Calculated properties

isolated neutral Na–S diatomic system, lowest potential curve found, separated-atom asymptote set to zero; scalar-relativistic LDA (remark: not checked against measurements); interaction energy (0.125 Å apart): 9060.5 eV; interaction energy (0.15 Å apart): 6676.1 eV; interaction energy (0.2 Å apart): 3928.2 eV; interaction energy (0.25 Å apart): 2468.6 eV; interaction energy (0.3 Å apart): 1640.3 eV; interaction energy (0.35 Å apart): 1148.9 eV
an isolated pair of neutral Li and Pt atoms, lowest electronic state found, relative to the separate atoms; scalar-relativistic ωB97M-V (remark: not checked against measurements; lacks spin-orbit coupling, which matters here); interaction energy (1.3 Å apart): 5.639 eV; interaction energy (1.4 Å apart): 3.032 eV; interaction energy (1.5 Å apart): 1.307 eV; interaction energy (1.6 Å apart): 0.111 eV; interaction energy (1.8 Å apart): -1.608 eV
isolated neutral Rb–Cs diatomic system, lowest potential curve found, separated-atom asymptote set to zero; scalar-relativistic PBE0 (remark: not checked against measurements); interaction energy (3.75 Å apart): -0.254 eV
isolated neutral Ag–Pt diatomic system, lowest potential curve found, separated-atom asymptote set to zero; scalar-relativistic LDA (remark: not checked against measurements; lacks spin-orbit coupling, which matters here); interaction energy (1.8 Å apart): 4.194 eV; interaction energy (2 Å apart): -0.684 eV; interaction energy (2.2 Å apart): -2.461 eV; interaction energy (2.4 Å apart): -2.912 eV
isolated neutral Zn–Sn diatomic system, lowest potential curve found, separated-atom asymptote set to zero; scalar-relativistic CCSD(T) (remark: not checked against measurements); interaction energy (2.4 Å apart): -0.388 eV
isolated neutral C–Cl diatomic system, lowest potential curve found, separated-atom asymptote set to zero; scalar-relativistic CCSD(T) (remark: not checked against measurements); interaction energy (0.35 Å apart): 734.7 eV; interaction energy (0.4 Å apart): 523.9 eV; interaction energy (0.45 Å apart): 385.6 eV; interaction energy (0.5 Å apart): 292.5 eV; interaction energy (0.6 Å apart): 181.2 eV; interaction energy (0.7 Å apart): 115.0 eV
isolated neutral Kr–Cd diatomic system, lowest potential curve found, separated-atom asymptote set to zero; scalar-relativistic PBE0 (remark: not checked against measurements); interaction energy (0.7 Å apart): 864.3 eV; interaction energy (0.8 Å apart): 531.1 eV; interaction energy (0.9 Å apart): 325.8 eV; interaction energy (1 Å apart): 203.8 eV; interaction energy (1.1 Å apart): 131.4 eV; interaction energy (1.2 Å apart): 87.07 eV
an isolated pair of neutral Y and Sb atoms, lowest electronic state found, relative to the separate atoms; scalar-relativistic CCSD(T) (remark: not checked against measurements); interaction energy (0.9 Å apart): 374.5 eV; interaction energy (1 Å apart): 244.2 eV; interaction energy (1.1 Å apart): 164.4 eV; interaction energy (1.2 Å apart): 112.7 eV; interaction energy (1.3 Å apart): 77.74 eV; interaction energy (1.4 Å apart): 53.35 eV
isolated neutral Sr–Cs diatomic system, lowest potential curve found, separated-atom asymptote set to zero; scalar-relativistic Hartree-Fock (remark: not checked against measurements); interaction energy (1.4 Å apart): 76.95 eV; interaction energy (1.5 Å apart): 56.98 eV; interaction energy (1.6 Å apart): 42.43 eV; interaction energy (1.8 Å apart): 24.08 eV; interaction energy (2 Å apart): 14.11 eV; interaction energy (2.2 Å apart): 8.642 eV
isolated neutral Nb–Te diatomic system, lowest potential curve found, separated-atom asymptote set to zero; scalar-relativistic r2SCAN (remark: not checked against measurements); interaction energy (1.4 Å apart): 52.78 eV; interaction energy (1.5 Å apart): 34.84 eV; interaction energy (1.6 Å apart): 22.15 eV; interaction energy (1.8 Å apart): 7.159 eV; interaction energy (2 Å apart): 0.184 eV; interaction energy (2.2 Å apart): -2.791 eV
isolated neutral Be–Pt diatomic system, lowest potential curve found, separated-atom asymptote set to zero; scalar-relativistic PBE0 (remark: not checked against measurements; lacks spin-orbit coupling, which matters here); interaction energy (1.3 Å apart): 5.118 eV; interaction energy (1.4 Å apart): 1.405 eV; interaction energy (1.5 Å apart): -0.893 eV; interaction energy (1.6 Å apart): -2.255 eV
an isolated pair of neutral W and Ir atoms, lowest electronic state found, relative to the separate atoms; scalar-relativistic r2SCAN (remark: not checked against measurements); interaction energy (0.45 Å apart): 7507.7 eV; interaction energy (0.5 Å apart): 5279.4 eV; interaction energy (0.6 Å apart): 2662.8 eV; interaction energy (0.7 Å apart): 1449.1 eV; interaction energy (0.8 Å apart): 823.1 eV; interaction energy (0.9 Å apart): 479.7 eV
isolated neutral N–Ne diatomic system, lowest potential curve found, separated-atom asymptote set to zero; scalar-relativistic PBE0 (remark: not checked against measurements); interaction energy (0.7 Å apart): 61.01 eV; interaction energy (0.8 Å apart): 35.79 eV; interaction energy (0.9 Å apart): 22.07 eV; interaction energy (1 Å apart): 14.43 eV; interaction energy (1.1 Å apart): 10.02 eV; interaction energy (1.2 Å apart): 7.382 eV
an isolated pair of neutral K and Rh atoms, lowest electronic state found, relative to the separate atoms; scalar-relativistic CCSD(T) (remark: not checked against measurements; less sure, as one determinant describes the pair poorly); interaction energy (0.3 Å apart): 6007.9 eV; interaction energy (2.2 Å apart): -0.261 eV
an isolated pair of neutral C and Ne atoms, lowest electronic state found, relative to the separate atoms; scalar-relativistic Hartree-Fock (remark: not checked against measurements); interaction energy (0.7 Å apart): 54.80 eV; interaction energy (0.8 Å apart): 31.79 eV; interaction energy (0.9 Å apart): 19.18 eV; interaction energy (1 Å apart): 12.14 eV; interaction energy (1.1 Å apart): 8.101 eV; interaction energy (1.2 Å apart): 5.664 eV
isolated neutral Ne–La diatomic system, lowest potential curve found, separated-atom asymptote set to zero; scalar-relativistic LDA (remark: not checked against measurements); interaction energy (1.1 Å apart): 55.15 eV; interaction energy (1.2 Å apart): 37.05 eV; interaction energy (1.3 Å apart): 25.38 eV; interaction energy (1.4 Å apart): 17.44 eV; interaction energy (1.5 Å apart): 11.87 eV; interaction energy (1.6 Å apart): 7.965 eV